Calculations on Cs2MoCl4Br2 (space group I4/mmm) with DFT (PBEsol) yield a speed of sound (shear waves, polycrystal) of 1.205 km/s and a Debye temperature derived from elastic moduli of 127.8 K.

Calculations on RbKZn2F6 (space group Fm-3m) with PET-MAD-S 1.6 (machine-learned potential) yield a speed of sound (shear waves, polycrystal) of 2.957 km/s and a Debye temperature derived from elastic moduli of 412.3 K.

Calculations on Ti3VW2Rh3Ga3 (space group Imm2) with MACE-MPA-0 (machine-learned potential) (remark: not the ground state) yield a speed of sound (shear waves, polycrystal) of 2.846 km/s and a Debye temperature derived from elastic moduli of 388.4 K.

Calculations on Zr4As3PTe2Se2 (space group P1) with DFT (PBEsol) yield a speed of sound (shear waves, polycrystal) of 3.162 km/s and a Debye temperature derived from elastic moduli of 379.2 K.

Calculations on MoW2Co (space group Ama2) with EAM (force field) yield a speed of sound (shear waves, polycrystal) of 2.806 km/s and a Debye temperature derived from elastic moduli of 375.1 K.

Calculations on Y4Se3STe2 (space group C2) with SevenNet-l3i5 (machine-learned potential) yield a speed of sound (shear waves, polycrystal) of 1.995 km/s and a Debye temperature derived from elastic moduli of 208.5 K.

With PET-MAD-S 1.6 (machine-learned potential), we obtain for Sn2Ge2Te3Se5 (space group P1) a speed of sound (shear waves, polycrystal) of 1.468 km/s and a Debye temperature derived from elastic moduli of 153.4 K.

With DFT (PBEsol), we obtain for Li3CrMo2O6 (space group C2/m) (remark: not the ground state; doubtful) a speed of sound (shear waves, polycrystal) of 3.967 km/s and a Debye temperature derived from elastic moduli of 636.3 K.

With DFT (PBEsol), we obtain for Ag2Ga2GeO6 (space group C2/m) a speed of sound (shear waves, polycrystal) of 2.445 km/s and a Debye temperature derived from elastic moduli of 351.8 K.

With MACE-MPA-0+D3(BJ) (machine-learned potential), we obtain for Cs2Rb2K3NaS4 (space group Fmm2) a speed of sound (shear waves, polycrystal) of 1.687 km/s and a Debye temperature derived from elastic moduli of 175.8 K.

With PET-MAD-S 1.6 (machine-learned potential), we obtain for Sr2PdPtSn6 (space group Amm2) a speed of sound (shear waves, polycrystal) of 1.525 km/s and a Debye temperature derived from elastic moduli of 172.0 K.

With MACE-MPA-0 (machine-learned potential), we obtain for BaSrCa3Te5 (space group Cm) a speed of sound (shear waves, polycrystal) of 2.196 km/s and a Debye temperature derived from elastic moduli of 219.1 K.

Calculations on Mg2CdZnS4 (space group Cm) with DFT (PBEsol) yield a speed of sound (shear waves, polycrystal) of 2.468 km/s and a Debye temperature derived from elastic moduli of 294.1 K.

Calculations on KRbAuBr3Cl (space group Pm) with PET-MAD-S 1.6 (machine-learned potential) yield a speed of sound (shear waves, polycrystal) of 1.358 km/s and a Debye temperature derived from elastic moduli of 137.9 K.

With HSEsol, we obtain for SrNiAuZn2 (space group Cmcm) a speed of sound (shear waves, polycrystal) of 1.579 km/s and a Debye temperature derived from elastic moduli of 198.6 K.

With MACE-MPA-0 (machine-learned potential), we obtain for TiCrMo (space group Imma) a speed of sound (shear waves, polycrystal) of 2.746 km/s and a Debye temperature derived from elastic moduli of 372.6 K.

Calculations on W10CuAg (space group Immm) with PET-OMat-S (machine-learned potential) yield a speed of sound (shear waves, polycrystal) of 2.178 km/s and a Debye temperature derived from elastic moduli of 289.1 K.

With DFT (PBEsol), we obtain for Al5N2As3 (space group I-4m2) a speed of sound (shear waves, polycrystal) of 3.806 km/s and a Debye temperature derived from elastic moduli of 493.4 K.

Calculations on Ti3Ta6Mo2W (space group Immm) with EAM (force field) yield a speed of sound (shear waves, polycrystal) of 2.369 km/s and a Debye temperature derived from elastic moduli of 306.1 K.

With DFT (PBEsol), we obtain for Na3Li3TePo2 (space group Imm2) a speed of sound (shear waves, polycrystal) of 1.537 km/s and a Debye temperature derived from elastic moduli of 166.7 K.

Calculations on YAg (space group Cmcm) with BEEF-vdW yield a speed of sound (shear waves, polycrystal) of 1.532 km/s and a Debye temperature derived from elastic moduli of 175.7 K.

Calculations on Bi2InSbSe6 (space group Pm) with PET-OMat-S (machine-learned potential) yield a speed of sound (shear waves, polycrystal) of 1.263 km/s and a Debye temperature derived from elastic moduli of 134.4 K.

With DFT (PBEsol), we obtain for TaMo3Au2 (space group Amm2) a speed of sound (shear waves, polycrystal) of 1.825 km/s and a Debye temperature derived from elastic moduli of 243.5 K.

With DFT (PBEsol), we obtain for Be2Mg2STe3 (space group Pmm2) a speed of sound (shear waves, polycrystal) of 2.193 km/s and a Debye temperature derived from elastic moduli of 251.3 K.

With HSE06 hybrid DFT, we obtain for FeCoSn2Si2 (space group C2) a speed of sound (shear waves, polycrystal) of 3.280 km/s and a Debye temperature derived from elastic moduli of 443.2 K.

Calculations on Hf2Zr2TiCrN6 (space group C2) with PET-OMat-S (machine-learned potential) (remark: not the ground state) yield a speed of sound (shear waves, polycrystal) of 3.688 km/s and a Debye temperature derived from elastic moduli of 547.6 K.

Calculations on Ga2AlP2Sb (space group I-4m2) with DFT (PBEsol) yield a speed of sound (shear waves, polycrystal) of 3.103 km/s and a Debye temperature derived from elastic moduli of 362.3 K.

With DFT (PBEsol), we obtain for LaAgO3 (space group Ama2) a speed of sound (shear waves, polycrystal) of 2.705 km/s and a Debye temperature derived from elastic moduli of 367.7 K.

With HSE06 hybrid DFT, we obtain for CdPb3Se4 (space group Pm-3m) a speed of sound (shear waves, polycrystal) of 1.905 km/s and a Debye temperature derived from elastic moduli of 208.2 K.

With r2SCAN meta-GGA, we obtain for Ba3Bi4O9 (space group R32) a speed of sound (shear waves, polycrystal) of 1.689 km/s and a Debye temperature derived from elastic moduli of 206.1 K.

Calculations on CsNaMg2SbAs (space group Imm2) with PET-MAD-S 1.6 (machine-learned potential) yield a speed of sound (shear waves, polycrystal) of 1.863 km/s and a Debye temperature derived from elastic moduli of 195.1 K.

Calculations on Pt6MgAl (space group Fm-3m) with optB86b-vdW yield a speed of sound (shear waves, polycrystal) of 2.334 km/s and a Debye temperature derived from elastic moduli of 315.3 K.